Computed values

formula	symmetry	system	method	mean distance to the nearest neighbour [Å]	distance between the film's outermost nuclei [Å]	shortest distance between two atoms [Å]
A-type Y2O3	P-3m1	(11-20) surface, 5.5 Å film	DFT (PBE)	2.186	3.933	2.097
ordered In₀.₇₅Ga₀.₂₅N	R3m	(11-20) surface, 6.9 Å thin film	DFT (PBEsol)	2.020	5.473	1.852
thortveitite-type In₂Ge₂O₇	-	(110) surface, 10.5 Å thin film	DFT (PBEsol)	1.831	9.807	1.747
AgCu₆	C2/m	(001) surface, 5.7 Å thin film	r2SCAN meta-GGA	2.488	4.798	2.459